First-principles data

At the r²SCAN level, rhombohedral CoCa3NaO6 [R-3c, no. 167] shows an enthalpy of formation of -2.33 eV per atom. According to r²SCAN, trigonal Cu3LaAs2 [P-3m1, no. 164] has an enthalpy of formation of -0.60 eV per atom.